[RPBE//rev-vdW-DF2] fragmentation of cyclo[CH(SiCl3)CHCHCHCH] into Cp and SiCl3 (all species adsorbed) on the (210) plane of TiSi (Si termination, axes ordered b < c < a): apparent activation barrier, referenced to the gas-phase reactant = 1.48 eV
[RPBE//rev-vdW-DF2] Br atom transfer from adsorbed MoOBr4 to the Si-terminated (112) surface of tetragonal MoSi2, leaving MoOBr3* (remark: further bonds break past the saddle): apparent activation barrier, referenced to the gas-phase reactant = -1.75 eV
[r²SCAN+rVV10//rev-vdW-DF2] CH3OH* → CH2OH* + H* on Rh(111) precovered with 9.9 CO/nm², 1.01 nm² cell (remark: the same calculation in rev-vdW-DF2 missed its lab check on clean surfaces' barriers; the barrier may be too high, as the path starts above the reactants' lowest state; any barrier to entering the layer is left out; the slab's lower magnetic state isn't used): apparent activation barrier, referenced to the gas-phase reactant = 0.05 eV
[r²SCAN+rVV10//rev-vdW-DF2] reaction Ti(CH3CH(CH3)O)4* → Ti(CH3CH(CH3)O)3* + CH3CH(CH3)O* on Si-terminated C54-TiSi2(111) precovered with 17.6 Ti per nm², 1.82 nm² cell (remark: the same calculation in rev-vdW-DF2 missed its lab check on clean surfaces' barriers; may include the slab's own magnetism; only an estimate, as no saddle converged): apparent activation barrier, referenced to the gas-phase reactant = -5.46 eV, ETS(covered) − ETS(clean), both relative to the gas phase = -4.84 eV